glassy InGaZnO$_4$, Zn atom (with a share of the trapped electrons; neighbours O at 1.96, 2.01 and 2.12 Å; nearest metal Ga at 2.35 Å; 2.63 Å from the defect) at interstitial H (charge -1; as a hydroxyl; nearest metals Zn at 2.3 Å, Zn at 2.5 Å, Ga at 2.6 Å, Zn at 2.6 Å and Ga at 2.7 Å) by r2SCAN (remark: a learned potential made the glass; metals trap two of the electrons, and in HSE06 such forms are almost never as stable as charge +1) → gain ΔN$_s$ in sphere-integrated s-state occupation, referenced to the same atom in the defect-free system 0.09